Mn3Cd3O8 (space group C2/m), +1.5% uniaxial strain along [010]; DFT (LDA); magnetic moment per atom 0.8 Bohr magnetons per atom